InGaZnO4 in the amorphous state, O atom (bonded to 3 In and 1 Zn; 2.58 Å from the defect) at an O vacancy holding one H (charge +1; as H on metal; the missing O was bonded to 2 In and 2 Zn; nearest metals In at 2.0 Å, Zn at 2.2 Å, Zn at 2.2 Å, In at 2.6 Å and Zn at 3.2 Å) by r2SCAN (remark: such values missed their lab check; a learned potential made the glass; the sign means little, as η is near 1) -> quadrupole coupling C_Q of ¹⁷O 2.51 MHz, field-gradient asymmetry η 0.97